BEEF-vdW on rev-vdW-DF2 geometries gives an ordered monolayer of the phosphonic acid C12H11O3P (R-PO(OH)2 → RPO3H* + H*, R = biphenyl-4-yl, H* on a surface anion) on pristine GaN(10-10) (molecular coverage 2.43 nm⁻², 2 per periodic cell) (remark: not checked against measurements; protons moved, so the layer isn't quite the equation's product) a per-molecule reaction energy ΔEr (from the uncoated surface and gaseous reactant, ΔEr < 0 favorable) of -5.17 eV.
optB88-vdW on rev-vdW-DF2 geometries predicts that an ordered monolayer of the amine C12H27N (R-NH2 → RNH2*, R = dodecyl) on bare Ta(110) substrate (molecular coverage 5.21 nm⁻², 2 per periodic cell) (remark: not checked against measurements) has a per-molecule reaction energy ΔEr (from the uncoated surface and gaseous reactant, ΔEr < 0 favorable) of -2.27 eV.
BEEF-vdW on rev-vdW-DF2 geometries predicts that an ordered monolayer of the amine C12H27N (R-NH2 → RNH2*, R = dodecyl) on bare TiC(100) (3.57 molecules per nm², 1 per cell) (remark: not checked against measurements) has a per-molecule reaction energy ΔEr (from the uncoated surface and gaseous reactant, ΔEr < 0 favorable) of -1.17 eV and a work function of the bare surface of 4.66 eV.
rev-vdW-DF2 predicts that an ordered monolayer of the carboxylic acid C12H22O2 (R-COOH → RCOO* + ½ H2, R = undec-10-enyl) on bare Au(111) (5.49 molecules per nm², 2 per cell) (remark: not checked against measurements; without the herringbone reconstruction) has a per-molecule reaction energy ΔEr (from the uncoated surface and gaseous reactant, ΔEr < 0 favorable) of -0.62 eV, an energy change per unit area on reaction of the gas with the uncoated surface (negative if energy is released) of -3.4 eV/nm² and a work function of the bare surface of 5.47 eV.
r2SCAN+rVV10 on rev-vdW-DF2 geometries predicts that an ordered monolayer of the sulfonic acid C6H6O3S (R-SO3H → RSO3* + ½ H2, R = phenyl) on bare Ir(111) (5.24 molecules per nm², 2 per cell) (remark: not checked against measurements; a thicker slab probably binds a little more strongly) has a per-molecule reaction energy ΔEr (from the uncoated surface and gaseous reactant, ΔEr < 0 favorable) of -1.58 eV.
BEEF-vdW on rev-vdW-DF2 geometries predicts that an ordered monolayer of the carboxylic acid C7H6O2 (R-COOH → RCOO* + H*, R = phenyl, H* on a surface anion) on clean wurtzite ZnO(10-10) slab (molecular coverage 3.98 nm⁻², 2 per periodic cell) (remark: not checked against measurements) has a per-molecule reaction energy ΔEr (from the uncoated surface and gaseous reactant, ΔEr < 0 favorable) of -2.15 eV.